Computed values

1. Sr2MgGe2O7 [P-421m]: PBE+D3(BJ) theoretical band gap 3.78 eV
2. Sr2TiSnO6 [Fm-3m]: GGA-PBE theoretical band gap 3.00 eV
3. Fe3CoPd3 [Cm]: LDA theoretical band gap 0.00 eV
4. W4S3Se4Te [Cm], +1.6% uniaxial strain along [010]: GFN1-xTB (tight binding) (remark: doubtful: it relaxed to a cell whose proportions differ from the given one's by over 8%) theoretical band gap 1.17 eV
5. Sn5SiGe6 [P31m]: HSEsol theoretical band gap 0.00 eV
6. Sn2GeN4 [P21/m]: GGA-PBE theoretical band gap 0.27 eV
7. V3MoO6 [R3], +1.2% uniaxial strain along [0001]: GGA-PBE (remark: doubtful) theoretical band gap 0.00 eV
8. ScLu2AlO6 [R3]: HSE theoretical band gap 6.46 eV
9. Hf3SnO8 [C222], on the lattice of Hf3TiO8: r²SCAN theoretical band gap 5.15 eV
10. NbWMo2 [Cmm2], +1.5% uniaxial strain along [100]: r²SCAN theoretical band gap 0.00 eV
11. Zn3Al2Ge3N8 [Cmm2], +1.5% biaxial strain in the (001) plane: GGA-PBE theoretical band gap 0.00 eV
12. MgCd3Zn2O6 [P3m1]: LDA theoretical band gap 0.00 eV
13. ordered Si0.125Ge0.875 [P3m1], -1.5% uniaxial strain along [0001]: PBE0 theoretical band gap 1.25 eV
14. GeBiSbTe4 [R-3m], at 8 GPa: r²SCANh theoretical band gap 0.00 eV [measured: GeBiSbTe4 (trigonal, R-3m) at ambient pressure: band gap 0.2 eV]
15. TiPtSe4 [P2/m], on the lattice of HfPtSe4: LDA theoretical band gap 0.00 eV
16. Sn2PF [Pmn21]: HSE06@PBE theoretical band gap 0.82 eV
17. Rb4HCl3 [P4/mmm]: HSE theoretical band gap 4.34 eV
18. D022 NbAl3 [I4/mmm], +2.25% biaxial strain in the (001) plane: LDA theoretical band gap 0.00 eV [measured: unstrained NbAl3 (phase not stated): band gap 0 eV (metallic, no gap)]
19. InTe, sheet, +1% uniaxial strain in its plane, at right angles to a shortest lattice vector: revPBE+SOC theoretical band gap 1.21 eV
20. WMoSSe3 [P3m1], -1.5% biaxial strain in the (0001) plane: HSE06@PBE theoretical band gap 0.95 eV
21. Pb2HfRuO6 [C2/m]: vdW-DF2 theoretical band gap 0.00 eV
22. Mg2SnPBr3 [P4/mmm]: LDA theoretical band gap 0.00 eV
23. rock-salt LiI: revPBE+D3(BJ) theoretical band gap 4.51 eV [measured: band gap 6.1 eV (NaCl structure)]
24. Cd8SSeTe6 [Pmm2], +1% biaxial strain in the (100) plane: PBE+D4 theoretical band gap 0.37 eV
25. Nb2Mo2SSe7 [P3m1], +1% biaxial strain in the (0001) plane: LDA theoretical band gap 0.00 eV
26. ordered Cd0.5Mg0.5Te [P3m1]: PW91 theoretical band gap 1.26 eV
27. Sn2Ge2S4TeSe3, sheet, +1.6% biaxial strain in its plane: HSE03 (remark: doubtful: the step to a band edge, which was taken from another method's bands, may not hold here) theoretical band gap 0.00 eV
28. La2NiSnO6 [P21/c]: GGA-PBE theoretical band gap 1.17 eV
29. hexagonal La2O3 [P-3m1], at 3 GPa: LDA theoretical band gap 3.70 eV [measured: La2O3 (P-3m1) at ambient pressure: band gap 6.0 eV (indirect, approximate)]
30. ScAgHf2O6 [I-42m]: mBJ theoretical band gap 3.44 eV
31. FeGa3 [P42/mnm]: GGA-PBEsol theoretical band gap 0.42 eV
32. TaNb2C3 [Immm], -0.75% uniaxial strain along [001]: rev-vdW-DF2 theoretical band gap 0.00 eV